With r2SCAN+D4, we obtain for Nd2(C2H10N2)(SO4)4 (P-1) a G of 21 GPa and a Young's modulus E of 55 GPa.
With r2SCAN+rVV10, we obtain for BaYSbS (P4/nmm) a G of 32 GPa and a Young's modulus E of 80 GPa.
With r2SCAN, we obtain for AlSi3N (Cc) a G of 67 GPa and a Young's modulus E of 167 GPa.
With r2SCAN, we obtain for CuBeAlO3 (R-3m) a G of 106 GPa and a Young's modulus E of 270 GPa.
With PBEsol, we obtain for Si5O4N4 (Pmc21) a G of 82 GPa and a Young's modulus E of 206 GPa.
With r2SCAN+U+rVV10, we obtain for Cd2In2Se5 (R3m) a G of 15 GPa and a Young's modulus E of 42 GPa.
With r2SCAN, we obtain for MgTi3C2N2 (I4/mmm) a G of 195 GPa and a Young's modulus E of 463 GPa.
With r2SCAN, we obtain for CuBe2GaSe4 (I-4) a G of 43 GPa and a Young's modulus E of 109 GPa.
With r2SCAN, we obtain for Pr7In3O2 (Cmmm) a G of 35 GPa and a Young's modulus E of 90 GPa.
With r2SCAN+rVV10, we obtain for InGaI3 (P21/c) a G of 6 GPa and a Young's modulus E of 15 GPa.
Calculations on MgAs2O4 (P42/mbc) with r2SCAN yield a G of 31 GPa and a Young's modulus E of 81 GPa.
Calculations on Na12Nb4O15(O2) (P1) with r2SCAN yield a G of 36 GPa and a Young's modulus E of 91 GPa.
Calculations on CuCo2O4H (R-3m) with r2SCAN+U yield a G of 76 GPa and a Young's modulus E of 205 GPa.
Calculations on KSc2AsS2 (P-3m1) with r2SCAN+rVV10 yield a G of 43 GPa and a Young's modulus E of 105 GPa.
Calculations on Cs2Ir2Cu4P5 (I4/mmm) with PBEsol yield a G of 38 GPa and a Young's modulus E of 95 GPa.
With r2SCAN, we obtain for Ta4Rh9Pt7 (Pmm2) a G of 134 GPa and a Young's modulus E of 347 GPa.
With LDA, we obtain for Zr2Os3Ga (P63/mmc) a G of 48 GPa and a Young's modulus E of 135 GPa.
With r2SCAN, we obtain for LaCoGe3 (I4mm) a G of 59 GPa and a Young's modulus E of 149 GPa.
Calculations on Mn2As2O7 (C2) with r2SCAN yield a G of 42 GPa and a Young's modulus E of 112 GPa.
Calculations on BeSb2 (C2/c) with r2SCAN+rVV10 yield a G of 38 GPa and a Young's modulus E of 92 GPa.
With r2SCAN, we obtain for Si35C37 (P-4m2) a G of 205 GPa and a Young's modulus E of 475 GPa.
Calculations on LiCa7Fe8Te8O48 (P1) with r2SCAN+U yield a G of 46 GPa and a Young's modulus E of 118 GPa.
Calculations on YAl3N4 (Pmc21) with r2SCAN yield a G of 86 GPa and a Young's modulus E of 223 GPa.
With r2SCAN, we obtain for Nb8O9N7 (P1) a G of 116 GPa and a Young's modulus E of 302 GPa.
Calculations on WTeO6 (P21/c) with r2SCAN+U yield a G of 110 GPa and a Young's modulus E of 232 GPa.
Calculations on La5ThAlGe5 (P21/m) with PBEsol yield a G of 37 GPa and a Young's modulus E of 95 GPa.
With r2SCAN+rVV10, we obtain for K4CaI6 (R-3c) a G of 7 GPa and a Young's modulus E of 19 GPa.
With r2SCAN, we obtain for Na2Ir3O9 (Cmcm) a G of 43 GPa and a Young's modulus E of 109 GPa.
Calculations on K2Sc6Se6S3 (P-31m) with r2SCAN yield a G of 29 GPa and a Young's modulus E of 72 GPa.
With r2SCAN+rVV10, we obtain for KHf6N8 (P-3m1) a G of 51 GPa and a Young's modulus E of 133 GPa.
With r2SCAN+rVV10, we obtain for Y3O3(O2)2 (Cm) a G of 40 GPa and a Young's modulus E of 107 GPa.
With r2SCAN, we obtain for EuCu18In9Ga7HfO36 (P3m1) a G of 41 GPa and a Young's modulus E of 111 GPa.